DFT results

When a top In atom (originally bonded to 6 F) carrying 2 NMe2 (the surface has 2 F fewer) on InF₃(011̄2) (1.17 nm² slab cell) is calculated with r2SCAN+rVV10, the Bader charge of the In atom is 2.02 e, the total Bader charge of the ligands is -0.84 e, the outward displacement of the In atom is 0.23 Å, the length of the In atom's shortest bond to the surface is 2.10 Å and the number of the In atom's remaining bonds to the surface is 4.

We ran DFT (r2SCAN) on In substituting for Y (In_Y) in YAl₃N₄ (Cm, No. 8) (ordered alloy) and found that its Bader charge of the In atom (defect charge 0) is 1.50 e.

We ran DFT (r2SCAN) on In on Ta's site in Ta3N5 (Cmcm) (on the 8f site with 6 N neighbours at a mean 2.09 Å) (remark: this charge state isn't settled) and found that its Bader charge of the In atom (defect charge +4) is 1.69 e and its Bader charge of the In atom (defect charge -2) is 1.80 e.

We ran r2SCAN+rVV10 on a top In atom (originally bonded to 3 O and 3 F) carrying 3 acac (the surface has 3 F fewer) on F-covered bixbyite In₂O₃(111) with 3.4 F atoms per nm² (1.78 nm² slab cell) (remark: a state may be metastable) and found that its Bader charge of the In atom is 1.97 e, its total Bader charge of the ligands is -2.12 e, its outward displacement of the In atom is 0.19 Å, its length of the In atom's shortest bond to the surface is 2.09 Å and its number of the In atom's remaining bonds to the surface is 3.